DFT results

r2SCAN-D4//ωB97X-D3(BJ) predicts that the gas-phase dissociative electron attachment e⁻ + AlH2(NEtMe2) → AlH2⁻ + NEtMe2 (remark: not checked against measurements) has a thermochemical threshold energy at 0 K of 0.29 eV.
DFT (PBEsol) gives wurtzite AlN with Gd on 8.33% of the cation sites ((0001) film at +2% biaxial strain, one quasi-random Al44Gd4N48 cell, lowest unconstrained path found for polarization reversal in 48 formula units) (remark: not checked against measurements) a switching barrier of 65.2 meV per formula unit.
RPBE predicts that diffusion of Cu along the (11-21)[1-100] symmetric tilt GB in hcp Ru (remark: the same calculation in r2SCAN missed its lab check) has an activation energy including any defect formation (along [1-100]) of 2.99 eV, an activation energy including any defect formation (along [11-2-6]) of 2.99 eV, an activation energy in the easiest direction minus the bulk's of -1.45 eV and an activation energy in the easiest direction minus the bulk's, plus the segregation energy of -1.94 eV.
r2SCAN+rVV10 predicts that the reaction Al(NMe2)2* + F* → Al vacancy + AlF(NMe2)2(g) at a top Al atom (originally bonded to 2 O and 2 F) on amorphous-phase Al2O3, θ(F) = 7.2 nm⁻² (surface unit cell of 1.11 nm²) (remark: not checked against measurements; a state may be metastable; one patch of a glass that a learned potential made; the surface is metastable, as it has a lower form) has a desorption energy of the etch product of 3.07 eV.
r2SCAN meta-GGA gives H_i in a-In-Ga-Sn-O (In:Ga:Sn = 4:1:1) (defect charge -1, Sn–H bond of 1.81 Å, H to nearest O 2.49 Å) (remark: a learned potential made the glass; this method's wavenumbers just missed their lab check) a highest harmonic wavenumber of H of 1508 cm-1 and a Bader charge of H of -0.44 e.
r2SCAN+rVV10 predicts that Pca2₁ HfO2 (-3% biaxially strained (101) film, homogeneous polarization reversal along the T-phase path) (remark: the tetragonal structure is no minimum here, so the path may pass by others) has a volume per cation site (at the transition state) of 32.26 Å³ and a calculated band gap (at the transition state) of 5.20 eV.
scalar-relativistic r2SCAN predicts that the isolated neutral P–Ba diatomic system (spin-polarized (unrestricted), lowest state found) has an expectation value of S² (0.25 Å apart) of 4.75, an expectation value of S² (0.3 Å apart) of 4.75, an expectation value of S² (0.35 Å apart) of 0.76, an expectation value of S² (0.4 Å apart) of 0.76, an expectation value of S² (0.45 Å apart) of 3.76 and an expectation value of S² (0.5 Å apart) of 3.76.
LAK on r2SCAN geometries predicts that an In atom (bonded to 6 O; 3.67 Å from the defect) at interstitial H (charge -1; as H on metal; nearest metals Zn at 1.7 Å, In at 1.8 Å, Zn at 2.5 Å, In at 2.8 Å and Zn at 3.3 Å) in amorphous indium-zinc oxide (1:1 In:Zn) (remark: such values missed their lab check, which had only other elements; a learned potential made the glass; usually not the lowest form at this charge) has a quadrupole coupling C_Q of ¹¹⁵In of -241 MHz.